Computed values

- V$_{11}$Ru (#12): hybrid DFT (HSE06) near-Fermi-level density of states (DOS, window half-width ≈ 0.4 eV) 0.988 states/eV per atom
- In$_{8}$N$_{5}$P$_{3}$ (#6): DFT (r2SCAN) near-Fermi-level density of states (DOS, window half-width ≈ 0.4 eV) 0.065 states/eV per atom
- InBi$_{4}$Te$_{7}$ (#164), neutral tellurium monovacancy (V$_{Te}$) (site 3 of 4), calculated in a cell of 36 atoms: rVV10 near-Fermi-level density of states (DOS, window half-width ≈ 0.4 eV) 0.338 states/eV per atom
- Sr2CaPt7Al2 (C2/m): OFR2 near-Fermi-level density of states (DOS, window half-width ≈ 0.4 eV) 0.402 states/eV per atom
- Ti5C4O (R-3m), N substituting for C (site 1 of 2), 1 in 16: r²SCAN+rVV10 near-Fermi-level density of states (DOS, window half-width ≈ 0.4 eV) 0.376 states/eV per atom
- PdNb$_{2}$S$_{6}$ (#12), bismuth substituting for sulfur (Bi$_{S}$) (site 2 of 3), 1 in every 18 substituted: mBEEF near-Fermi-level density of states (DOS, window half-width ≈ 0.4 eV) 0.254 states/eV per atom
- Ca$_{2}$Ag (#140), neutral calcium monovacancy (V$_{Ca}$), calculated in a cell of 24 atoms: hybrid DFT (HSE06) near-Fermi-level density of states (DOS, window half-width ≈ 0.4 eV) 0.614 states/eV per atom
- RuSn2 (I4/mcm), Ge substituting for Sn, 6.25% Ge: hybrid DFT (HSE06) near-Fermi-level density of states (DOS, window half-width ≈ 0.4 eV) 0.438 states/eV per atom
- NbWS$_{3}$Se, neutral selenium antisite on the sulfur site (Se$_{S}$) (site 2 of 3) in a sheet, calculated in a cell of 36 atoms: rev-vdW-DF2 near-Fermi-level density of states (DOS, window half-width ≈ 0.4 eV) 0.434 states/eV per atom
- TiS (#187), vanadium substituting for titanium, 1 in every 18 substituted: HSE12s near-Fermi-level density of states (DOS, window half-width ≈ 0.4 eV) 0.171 states/eV per atom
- delta′-Ti$_{2}$N (#141), lanthanum substituting for titanium (La$_{Ti}$), 1 in every 20 substituted: HSE03 near-Fermi-level density of states (DOS, window half-width ≈ 0.4 eV) 0.401 states/eV per atom
- hcp Ag, substitutional niobium (Nb$_{Ag}$), 2.78% Nb-doped: DFT-PBEsol near-Fermi-level density of states (DOS, window half-width ≈ 0.4 eV) 0.387 states/eV per atom